{"formula": "Bi2Te2Se", "sg": "R-3m", "xc": "SevenNet-l3i5+D3(BJ) (machine-learned potential)", "cell volume per atom [Å³/atom]": 31.7}
{"formula": "wurtz-stannite Li2CdGeO4", "xc": "MACE-MPA-0 (machine-learned potential)", "bulk modulus K [GPa]": 79}
{"formula": "α-LiGaO2 (11-20) surface", "sg": "R-3m", "case": "8.7 Å thick", "xc": "PBEsol", "EA [eV]": 3.35}
{"formula": "In3AlGa2Se6", "case": "two-dimensional crystal", "xc": "HSE06", "remark": "doubtful", "EA [eV]": 3.97}
{"formula": "rutile-type IrO2", "case": "Sb_Ir, substitution level 1/8", "xc": "PBE", "cell length a [Å]": 4.574, "c lattice constant [Å]": 3.196, "mean dopant-site bond length (CN = 6) [Å]": 2.025, "lattice volume change on a per-atom basis [%]": 1.694}
{"formula": "TiTaSi2", "sg": "P-6m2", "case": "(010) surface, 4.4 Å film", "xc": "PET-OMAD-S (machine-learned potential)", "γ_surf [J/m²]": 1.98}
{"formula": "Rb2MnTe2", "sg": "C2/c", "case": "V_Rb^{0}, supercell size: 30 atoms", "xc": "PBEsol", "mean outward NN displacement Δr around the defect [Å]": 0.034, "maximum host-atom displacement [Å]": 0.205}
{"formula": "Mg2ZnO3", "sg": "Immm", "xc": "PBE", "cell volume per atom [Å³/atom]": 9.8}